Calculated properties

α-In₂Se₃-like monolayer In₂S₃ (at -2% biaxial strain, uniform polarization reversal at fixed lattice, starting with the fourfold metal below and sixfold above, s is the path length over all atoms) was studied in r2SCAN+rVV10 (remark: not checked against measurements), where its energy relative to the start at s = 2.82 Å equals -84.2 meV per 5-atom cell, its energy relative to the start at s = 3.26 Å equals -67.6 meV per 5-atom cell, its energy relative to the start at s = 3.61 Å equals -30.7 meV per 5-atom cell, its energy relative to the start at s = 4 Å equals 2.0 meV per 5-atom cell, its energy relative to the start at s = 4.42 Å equals 12.3 meV per 5-atom cell and its energy relative to the start at s = 4.93 Å equals 4.8 meV per 5-atom cell.